Crystal & Case & Theory & Result \\
\hline
RuCp2 adsorbed on chlorinated monoclinic HfO2(-111), with 2.3 terminal Cl and 6.9 bridging Cl per nm² & coverage 0.76 per nm², intact & r2SCAN+rVV10 & d$_{min}$(C_ads···Cl_surf), nonbonded 3.33 Å \\
hexafluoroacetylacetone (enol) adsorbed on Si(100)-(2×1), with one Cl on each dimer atom & associative (non-dissociative) adsorption at 0.85 nm⁻² & r2SCAN+rVV10 & d$_{min}$(C_ads···Cl_surf), nonbonded 3.34 Å; largest Δd(C-F) on adsorption -0.021 Å \\